Computed values

Cl substituting for Co at the Σ3 (112)[1-10] symmetric tilt grain boundary in fluorite CoSi2, segregant areal density 2.89 nm^-2
functional: r²SCAN
remark: the solute changed the boundary's structure
nearest-neighbor Cl-Si distance (shortest): 2.43 angstrom
nearest-neighbor Cl-Co distance (shortest): 2.92 angstrom
chlorine solute charge by Bader partitioning: -0.84 e
segregation-induced normal expansion of the grain boundary, relative to the undecorated boundary: 0.33 angstrom

substitutional Cl on the Mo site at the (112)[1-10] symmetric tilt grain boundary of C11b MoSi2, segregant areal density 1.22 nm^-2
functional: r²SCAN
nearest-neighbor Cl-Si distance (shortest): 2.42 angstrom
nearest-neighbor Cl-Mo distance (shortest): 2.56 angstrom
segregation-induced normal expansion of the grain boundary, relative to the undecorated boundary: 0.10 angstrom

TiSi2 in Fddd, Cl(i) migration, at rest Cl takes a site of Si and pushes that atom out, with a the shortest axis and c the longest, at the highest saddle for diffusion within the (010) plane, Cl next to 6 Si and 2 Ti, host Si displaced off the lattice sites
functional: r²SCAN
shortest Cl-Si interatomic distance: 2.28 angstrom
shortest Cl-Ti interatomic distance: 2.34 angstrom
off-centre distance of chlorine from the closest ideal silicon site (vacated): 1.26 angstrom
jump length of Cl: 1.33 angstrom